Simulation summary

With PBEsol, we obtain for Sr4Ag4AsPBi2 in P3m1 (2:2 superlattice) a power reflection coefficient at 589 nm of 55.25 %, an optical constant n at 589 nm of 5.092, an Im(ñ) at 589 nm of 2.899, an optical constant n at 193 nm of 1.275 and an Im(ñ) at 193 nm of 1.871.

Calculations on ScGaInAlN4 in P1 (2 + 2 superlattice) with HSE06 yield a power reflection coefficient at 589 nm of 16.41 %, an optical constant n at 589 nm of 2.361, an Im(ñ) at 589 nm of 0.000, an optical constant n at 193 nm of 2.817 and an Im(ñ) at 193 nm of 1.400.

With r²SCAN, we obtain for Zn2VS4 in I-4 a power reflection coefficient at 589 nm of 21.65 %, an optical constant n at 589 nm of 2.603, an Im(ñ) at 589 nm of 0.553, an optical constant n at 193 nm of 2.007 and an Im(ñ) at 193 nm of 1.048.

Calculations on Hg3ZnSeSTe2 in P3m1 (1:1 superlattice) with AM05 yield a power reflection coefficient at 589 nm of 32.63 %, an optical constant n at 589 nm of 3.447, an Im(ñ) at 589 nm of 0.832, an optical constant n at 193 nm of 1.670 and an Im(ñ) at 193 nm of 1.954.

Calculations on ZnInPO in Pmc21 with BEEF-vdW yield a power reflection coefficient at 589 nm of 27.70 %, an optical constant n at 589 nm of 3.054, an Im(ñ) at 589 nm of 0.681, an optical constant n at 193 nm of 1.646 and an Im(ñ) at 193 nm of 1.921.

With PBEsol, we obtain for Ti3Si in Pmmn a power reflection coefficient at 589 nm of 54.91 %, an optical constant n at 589 nm of 3.470, an Im(ñ) at 589 nm of 3.286, an optical constant n at 193 nm of 1.681 and an Im(ñ) at 193 nm of 2.274.

With revTPSS, we obtain for HfAuGeSi in P4/nmm a power reflection coefficient at 589 nm of 59.63 %, an optical constant n at 589 nm of 3.579, an Im(ñ) at 589 nm of 3.807, an optical constant n at 193 nm of 1.496 and an Im(ñ) at 193 nm of 2.468.

Calculations on Nb5Pd in P4/mmm with OFR2 yield a power reflection coefficient at 589 nm of 65.23 %, an optical constant n at 589 nm of 2.863, an Im(ñ) at 589 nm of 4.244, an optical constant n at 193 nm of 0.817 and an Im(ñ) at 193 nm of 2.731.

Calculations on YSeS in Pmmm (1:1 superlattice) with PBEsol yield a power reflection coefficient at 589 nm of 26.27 %, an optical constant n at 589 nm of 3.061, an Im(ñ) at 589 nm of 0.342, an optical constant n at 193 nm of 1.997 and an Im(ñ) at 193 nm of 2.128.

With r²SCAN, we obtain for Sc2Ti2GaGe in P4/nmm (2 + 2 superlattice) a power reflection coefficient at 589 nm of 50.94 %, an optical constant n at 589 nm of 3.054, an Im(ñ) at 589 nm of 2.910, an optical constant n at 193 nm of 1.967 and an Im(ñ) at 193 nm of 2.181.

Calculations on chromium diarsenide in P63/mmc with r²SCAN yield a power reflection coefficient at 589 nm of 47.80 %, an optical constant n at 589 nm of 4.570, an Im(ñ) at 589 nm of 1.999, an optical constant n at 193 nm of 1.148 and an Im(ñ) at 193 nm of 2.629.

With PBEsol, we obtain for HfTaSi in Pnma a power reflection coefficient at 589 nm of 48.54 %, an optical constant n at 589 nm of 3.381 and an optical constant n at 193 nm of 1.952.

With r²SCAN, we obtain for NbNi2 in Immm a power reflection coefficient at 589 nm of 56.83 %, an optical constant n at 589 nm of 4.492, an Im(ñ) at 589 nm of 3.385, an optical constant n at 193 nm of 0.915 and an Im(ñ) at 193 nm of 2.406.

Calculations on Hg3ZnS2Te2 in P3m1 with PBEsol yield a power reflection coefficient at 589 nm of 32.30 %, an optical constant n at 589 nm of 3.435, an Im(ñ) at 589 nm of 0.790, an optical constant n at 193 nm of 1.698 and an Im(ñ) at 193 nm of 1.962.

With PBEsol, we obtain for Cr8InGa in P4/n (2:2 superlattice) a power reflection coefficient at 589 nm of 63.06 %, an optical constant n at 589 nm of 4.672, an optical constant n at 193 nm of 1.630 and an Im(ñ) at 193 nm of 2.231.

With r²SCAN, we obtain for ZrPdPtSiGe in C222 (2:2 superlattice) a power reflection coefficient at 589 nm of 49.01 %, an optical constant n at 589 nm of 2.925, an Im(ñ) at 589 nm of 2.746, an optical constant n at 193 nm of 1.851 and an Im(ñ) at 193 nm of 2.069.